crystal & system & theory & remark & electron affinity χ [eV] \\
\hline
Pt3GeSe4 & 2D form & DFT-PBEsol & doubtful & 5.35 \\